{"compound": "an O vacancy with added NH near the interface of amorphous HfO2 on amorphous InGaZn4O7", "system": "0.2 Å into the amorphous HfO2 from interface 1", "method": "HSE06 hybrid DFT", "remark": "one site in one model; the passivant doesn't stay bonded at the defect; the defect moves or rebonds away from this site; includes a wider rearrangement of the stack; its depth differs with its charge; this method missed its lab check", "transition level above valence band of amorphous InGaZn4O7 (+4/+3) [eV]": 1.45}
{"compound": "α-quartz SiO₂", "system": "Hf-on-Si substitution next to a Cu interstitial (Hf_Si–Cuᵢ), charge 0, spin 1/2, about C1 symmetry, nucleus: O with 1 Si at 1.59 Å and 1 Hf at 1.98 Å, 2.64 Å from the atom with the most spin", "method": "HSE06 hybrid DFT", "remark": "this charge is never the stable one", "isotropic ¹⁷O hyperfine coupling a [MHz]": -39.2, "axial ¹⁷O hyperfine coupling b (A∥ = a + 2b) [MHz]": -13.5, "quadrupole coupling eQVzz/h of ¹⁷O [MHz]": -2.77, "field-gradient asymmetry η": 0.33, "net spin on the atom (in its Voronoi cell) [electrons]": 0.098, "net s spin on the atom (in its PAW sphere) [electrons]": 0.005}
{"compound": "amorphous In-Zn-O with In:Zn = 1:1", "system": "O atom (bonded to 1 In and 3 Zn at 1.92 to 2.27 Å), quenched, defect-free, sample ID 6", "method": "HSE06 on r2SCAN geometries", "remark": "such values missed their lab check; a learned potential made the glass", "quadrupole coupling C_Q of ¹⁷O [MHz]": -3.15}
{"compound": "O(ads) on the (Al,Rh)-terminated (110) face of RhAl", "system": "O areal density 1.3 nm⁻², minimum-energy site", "method": "rev-vdW-DF2", "largest displacement of a host atom [Å]": 0.13, "strain energy of the host lattice [eV]": 0.15}
{"compound": "zinc-blende SiGe", "system": "Mn interstitial (Mnᵢ), an ordered alloy, charge 0, spin 3/2, about C3v symmetry, nucleus: Si with 4 Ge at 2.40 Å, 9.91 Å from the atom with the most spin, mean of 3 alike", "method": "HSE06 hybrid DFT", "remark": "the ground state is unsure", "net spin on the atom (in its Voronoi cell) [electrons]": -0.002, "net s spin on the atom (in its PAW sphere) [electrons]": -0.001}
{"compound": "the reaction CH3CH* → CH3* + CH* on Al-terminated NiAl(100)", "method": "RPBE//rev-vdW-DF2", "activation barrier from the adsorbed reactant [eV]": 2.00}
{"compound": "step in which adsorbed RuCl₂(CO)₃ and adsorbed AlH₃ react to give adsorbed RuCl(CO)₃ and adsorbed AlH₃Cl on Al/Ru-terminated RuAl(110)", "method": "harmonic transition-state theory on RPBE//rev-vdW-DF2", "remark": "a much lower path may exist; the path's real top is probably higher; only an estimate, as no saddle converged", "log10 of the forward rate constant in s⁻¹ (200 °C, per site at unit coverages)": -10.8, "log10 of the forward rate constant in s⁻¹ (300 °C, per site at unit coverages)": -6.5, "log10 of the forward rate constant in s⁻¹ (400 °C, per site at unit coverages)": -3.6, "log10 of the backward rate constant in s⁻¹ (300 °C, per site at unit coverages)": -9.3}
{"compound": "amorphous HfO₂ layer between (001)-oriented TaN electrodes with an additional 4.8 oxygen atoms per square nanometre", "system": "N on O's site (2.1 Å into the amorphous HfO2 from the electrode's outer plane; nearest its centre are N at 0.0 Å, Ta at 1.8 Å and Hf at 2.1 Å) in a stack", "method": "PBEsol on r2SCAN geometries", "remark": "atoms' shifts narrowly missed their lab check; one small model of the interface; the stack has a lower, rebuilt form; includes a wider rearrangement of the stack", "initial-state Ta 4f binding-energy shift caused by the defect (one atom 1.8 Å from the defect's centre) [eV]": -0.14, "initial-state Hf 4f binding-energy shift caused by the defect (one atom 2.1 Å from the defect's centre) [eV]": -0.28, "initial-state Hf 4f binding-energy shift caused by the defect (one atom 2.2 Å from the defect's centre) [eV]": -0.18, "initial-state O 1s binding-energy shift caused by the defect (one atom 2.7 Å from the defect's centre, the lower in value of 2 sorts there) [eV]": -0.27, "initial-state O 1s binding-energy shift caused by the defect (one atom 2.7 Å from the defect's centre, the higher in value of 2 sorts there) [eV]": 0.06, "initial-state N 1s binding-energy shift caused by the defect (one atom 2.9 Å from the defect's centre) [eV]": 0.09}
{"compound": "amorphous In-Zn-O with In:Zn = 1:2", "system": "O atom (bonded to 1 In and 3 Zn; 3.37 Å from the defect) at an O vacancy holding one H (charge +1; as H on metal; the missing O was bonded to 1 In and 3 Zn; nearest metals Zn at 1.9 Å, Zn at 2.0 Å, In at 2.3 Å, Zn at 2.6 Å and Zn at 3.4 Å)", "method": "r2SCAN meta-GGA", "remark": "not checked against measurements; a learned potential made the glass; without the cell's charged background, about 0.2 eV higher per unit of positive charge; with the core hole its sign may differ", "initial-state O 1s binding-energy shift (relative to its element's mean in the defect-free film) [eV]": -0.11, "initial-state O 1s binding-energy shift (relative to the same atom without the defect) [eV]": -0.27}
{"compound": "amorphous Ga-Zn-O with Ga:Zn = 2:1", "system": "Ga atom (bonded to 5 O; 4.00 Å from the defect) at interstitial H (charge -1; as a hydroxyl; nearest metals Ga at 2.4 Å, Zn at 2.7 Å, Ga at 2.7 Å, Ga at 3.0 Å and Zn at 3.1 Å)", "method": "LAK on r2SCAN geometries", "remark": "such values missed their lab check; a learned potential made the glass; metals trap two of the electrons", "quadrupole coupling C_Q of ⁷¹Ga [MHz]": 29.1}
{"compound": "cubic PtAl₂", "space_group": "Fm3̄m, #225", "system": "dissolved Fe, element-rich limits at μi = μi(pure element) or where a vacancy formation energy reaches zero, other compounds neglected", "method": "PBEsol on r2SCAN geometries", "remark": "the same calculation in r2SCAN missed its lab check", "equilibrium activation energy of diffusion by Al vacancies, from its most stable site (Pt-rich) [eV]": 2.15, "equilibrium activation energy of diffusion by Al vacancies, from its most stable site (Al-rich) [eV]": 5.34}
{"compound": "substitutional Fe on an Ga site near the amorphous Al₂O₃/amorphous InGa₃Zn₂O₈ interface", "system": "layer: amorphous InGa₃Zn₂O₈, distance from interface 1: 0.4 Å, bonded atoms: 4 O", "method": "HSE06 hybrid DFT", "remark": "one site in one model; this method missed its lab check", "isotropic Fe-57 hyperfine coupling of the atom with the most spin (charge state 0) [MHz]": -17.7}
{"compound": "gas-phase Co(CH₂CHCH₂)(CO)₃ + Al(C₂H₅)₃ ligand-exchange product complex before dissociation into Co(C₂H₅)(CO)₃ and Al(CH₂CHCH₂)(C₂H₅)₂", "system": "spin singlet", "method": "ωB97X-D3(BJ)", "Co-C distance (bond that the reaction breaks) [Å]": 2.08, "Co-C Mayer bond order (bond that the reaction breaks)": 0.80, "Al-C distance (bond that the reaction breaks) [Å]": 2.94, "Al-C Mayer bond order (bond that the reaction breaks)": 0.11, "Co-C distance (bond that the reaction forms) [Å]": 2.04, "Co-C Mayer bond order (bond that the reaction forms)": 0.81}
{"compound": "surface reaction SiH₃Cl(ads) → SiH₃(ads) + Cl(ads) on Ni/Si-terminated NiSi(111) initially covered with PF₃ at 2.6 per nm²", "system": "periodic surface cell of 1.16 square nanometres", "method": "harmonic transition-state theory on rev-vdW-DF2", "remark": "this method missed its lab check on clean surfaces' barriers; any barrier to entering the layer is left out", "log10 of the reaction probability per collision from the gas (300 °C, if the layer doesn't block it)": -6.0}
{"compound": "bare InP(110) following bromine adsorption, 12.2 × 10¹⁴ cm⁻² Br added", "system": "in-plane supercell area: 1.47 nm2", "method": "r2SCAN+rVV10", "remark": "a rebuilt layer, which a real surface needn't reach; from a provisional projection", "mean ICOHP of the intact back bonds to P before the modification (surface In bonded to 1 Br of the added atoms) [eV]": -4.33, "mean ICOHP of the intact back bonds to P after the modification (surface In bonded to 1 Br of the added atoms) [eV]": -4.12}
{"compound": "wurtzite AlN", "system": "Li-on-Al substitution next to an Y-on-Al substitution (Li_Al–Y_Al), minimum-energy configuration at every charge state", "method": "DD-r2SCAN", "remark": "not checked against measurements", "transition level above valence band (-1/-2) [eV]": 2.48, "pressure coefficient of the transition level's height above the valence band (-1/-2) [meV/GPa]": 9, "pressure coefficient of the transition level's depth below the conduction band (-1/-2) [meV/GPa]": 35}
{"compound": "adsorbate-free Al(111)", "system": "O atom (bonded to 3 Al of the surface) of reacted NO (split into N (on Al) and O (on Al)), coverage = 0.91/nm2", "method": "RPBE ΔSCF on r2SCAN+rVV10 geometries", "remark": "not checked against measurements; other products may be lower", "core-level O 1s binding-energy shift (relative to O bonded to 2 H in gaseous H2O, after adding the adsorbate-free surface's work function) [eV]": -5.05}
{"compound": "adsorbed BH₂ on Mo(321) with preadsorbed Br at 7.2 atoms/nm²", "system": "periodic surface cell of 1.11 square nanometres", "method": "r2SCAN+rVV10//rev-vdW-DF2", "remark": "the same calculation in rev-vdW-DF2 missed its lab check on clean surfaces", "formation energy (against BH3(g) and H2(g)) [eV]": -2.38, "change in adsorption energy from the clean surface (positive if weaker) [eV]": 0.58}
{"compound": "amorphous In-Ga-O with In:Ga = 1:5", "system": "In atom (bonded to 6 O at 2.08 to 2.26 Å), quenched, defect-free, sample ID 3", "method": "HSE06 on r2SCAN geometries", "remark": "such values missed their lab check, which had only other elements; a learned potential made the glass; the sign means little, as η is near 1", "quadrupole coupling C_Q of ¹¹⁵In [MHz]": 144}
{"compound": "a bilayer of GaSe-type GaInSe2 (Se-Ga-In-Se from the bottom) in AbbA CbbC stacking", "system": "sites lettered from the bottom, anions in capitals", "method": "rev-vdW-DF2", "remark": "not checked against measurements", "valence band maximum relative to the vacuum above [eV]": -5.935, "conduction band minimum relative to the vacuum above [eV]": -5.030}
{"compound": "zinc-blende GaP", "space_group": "F4̄3m, #216", "system": "P-on-Ga antisite defect (P_Ga), N↑ − N↓ equivalent to 1 μB at q = +1 and 0 μB at q = 0", "method": "r2SCAN meta-GGA", "remark": "one vibration describes it poorly; such values missed their lab check", "effective phonon energy (charge +1, along the +1/0 configuration coordinate) [meV]": 24, "Huang Rhys factor (charge 0, from the geometry of charge +1)": 10, "effective phonon energy (charge 0, along the +1/0 configuration coordinate) [meV]": 25}
{"compound": "hexagonal WC", "space_group": "P6̄m2, #187", "system": "WC-type phase, stretched in the [0001] direction under uniaxial stress conditions", "method": "r2SCAN meta-GGA", "remark": "past the first instability in r2SCAN", "stiffness of the softest long-wavelength acoustic wave (at 15% tensile strain) [GPa]": 127.1, "stiffness of the softest long-wavelength acoustic wave (at 22.5% tensile strain) [GPa]": 48.2}
{"compound": "amorphous In₂O₃ capped with amorphous HfO₂", "system": "Hf atom (bonded to 6 O at 1.96 to 2.33 Å; 2.3 Å from the defect's centre; 0.6 Å into the amorphous HfO2 from the interface) at an O vacancy (charge 0; 1.3 Å into the amorphous In2O3 from the interface) in a stack", "method": "PBEsol ΔSCF on HSE06 geometries", "remark": "atoms' shifts narrowly missed their lab check; one small model of the interface; the frozen core made Hf's shifts 21% too large in test molecules", "core-level Hf 4f binding-energy shift (relative to the mean line inside the amorphous HfO2 without the defect) [eV]": -0.31, "initial-state part of the Hf 4f shift (relative to the mean line inside the amorphous HfO2 without the defect) [eV]": -0.03, "final-state (screening) part of the Hf 4f shift (relative to the mean line inside the amorphous HfO2 without the defect) [eV]": -0.28}
{"compound": "lutetium-doped ZrO₂ in the polar Pca2_1 phase, Lu on 6.25% of cation sites with compensating V_O on 1.56% of O sites", "system": "in-plane cell vectors of the polar phase's (111) plane scaled by +2% biaxial strain, own orientation of lowest energy, one special quasi-random Zr₃₀Lu₂O₆₃ cell", "method": "r2SCAN meta-GGA", "remark": "not checked against measurements", "energy relative to the polar Pca21 film [meV per formula unit]": 0.0}
{"compound": "hexagonal Re", "space_group": "P6₃/mmc, #194", "system": "O interstitial (Oᵢ), O absorbed from O₂ gas into its preferred site, coordinated to 4 Re", "method": "r2SCAN+rVV10 on rescaled r2SCAN geometries", "remark": "the same calculation in r2SCAN missed its lab check on heats of solution", "solution energy (without zero-point energy) [eV]": -0.04, "solution energy (with zero-point energy from r2SCAN) [eV]": 0.04}
{"compound": "cubic Y2O3", "space_group": "Ia-3", "system": "Fe migration by the interstitial mechanism, path: the lowest for long-range travel, charge +3", "method": "HSE06 hybrid DFT", "remark": "the supercell may bias an open shell's anisotropy; not checked against measurements", "slope of the migration barrier with tensile biaxial strain in the (001) plane (minimum over orientations) [meV/%]": -18, "slope of the migration barrier with tensile biaxial strain in the (001) plane (maximum over orientations) [meV/%]": 52, "slope of the migration barrier with tensile strain under uniaxial stress along [110] (minimum over orientations) [meV/%]": -53, "slope of the migration barrier with tensile strain under uniaxial stress along [110] (maximum over orientations) [meV/%]": 77}
{"compound": "wurtzite Al₀.₆₇Sc₀.₃₃N(0001) film sandwiched between Ti-terminated TiN(111) electrodes under short-circuit conditions", "system": "8-cation-plane film with zigzag chains of the minority cation, rock-salt TiN strained to the film lattice, abrupt single-domain model, top interface with Mo substituted for the electrode's first-plane metal, P directed toward it", "method": "RPBE on r2SCAN+rVV10 geometries", "remark": "not checked against measurements; the electrode is strained by up to 5.6%", "shift of the top interface's electron barrier from the unmodified interface's [eV]": -0.10}
{"compound": "Si-I", "system": "substitutional In atom next to a substitutional Zn atom (In_Si–Zn_Si), N↑ − N↓ equivalent to 1 μB at q = 0 and 0 μB at q = -1", "method": "DD-r2SCAN", "remark": "other motions may carry the capture; depends on the cell's size; such barriers missed their lab check, and real ones can be far lower", "Marcus capture barrier (hole capture at charge -1) [eV]": 0.39}
{"compound": "the aqueous cleavage of the Ge-Ge bond of Ge(OH)2F-GeH3 (a cluster model of germanium) by water", "system": "3 further explicit waters, in pure water, associative path", "method": "PBE0-D3(BJ)/SMD//B3LYP-D4", "remark": "this method missed its lab check; in ωB97M-V/SMD it lies below a neighboring minimum, so is no barrier from that side", "Gibbs energy of the third transition state relative to the separated reactants (H transfer, 25 °C) [kJ/mol]": 148.2}
{"compound": "reaction CpRh(C2H4)2(g) + PH₃(g) → Rh(C₂H₄)₂(PH₂)(g) + C5H6(g)", "method": "transition-state theory with Eckart tunneling on r2SCAN-D4//ωB97X-D3(BJ)", "remark": "the same calculation in ωB97M-V missed its lab check on rates", "log10 of the rate constant in cm³ molecule⁻¹ s⁻¹ (100 °C, high-pressure limit)": -29.6, "log10 of the rate constant in cm³ molecule⁻¹ s⁻¹ (200 °C, high-pressure limit)": -26.3, "log10 of the rate constant in cm³ molecule⁻¹ s⁻¹ (300 °C, high-pressure limit)": -24.1, "log10 of the rate constant in cm³ molecule⁻¹ s⁻¹ (400 °C, high-pressure limit)": -22.5}
{"compound": "bixbyite In2O3", "space_group": "Ia-3", "system": "interstitial Na, charge +1, no free-carrier scattering, 1e20 defects/cm³", "method": "r2SCAN + T-matrix and Boltzmann transport", "remark": "this method missed its lab check on dopants that give free carriers; the defect's scattering is probably a little low", "lattice thermal conductivity at 300 K (with only the defect's force-constant change, as if it had no mass) [W/(m K)]": 12.3}
{"compound": "4H-SiC", "space_group": "P6₃mc, #186", "system": "Cd-on-Si substitution (Cd_Si), 4H polytype, hexagonal silicon site, q = +1, 3 unpaired spins, without phonon-carrier scattering, defect density 1e20 cm⁻³", "method": "HSE06 (partly with r2SCAN force constants) + T-matrix and Boltzmann transport", "remark": "the same calculation in r2SCAN missed its lab check on dopants that give free carriers; the defect's scattering is probably a little low; leaves out scattering by the defect's spin or reorientation; from a small supercell, whose images affect the defect strongly", "mean phonon-defect scattering rate (2 THz) [ns⁻¹]": 1.9, "mean phonon-defect scattering rate (3 THz) [ns⁻¹]": 45, "mean phonon-defect scattering rate (4 THz) [ns⁻¹]": 600, "mean phonon-defect scattering rate (6 THz) [ns⁻¹]": 55, "mean phonon-defect scattering rate (8 THz) [ns⁻¹]": 77, "mean phonon-defect scattering rate (12 THz) [ns⁻¹]": 100}